Calculated properties

Formula	Case	Theory	Remark	Energy of adsorption, negative when adsorption is favorable [eV]
HCl on the (101) surface of α-cristobalite SiO2 carrying 4.9 F atoms per nm²	non-dissociative adsorption, θ = 0.61 nm⁻²	rev-vdW-DF2//r²SCAN+rVV10	not checked against measurements	-0.19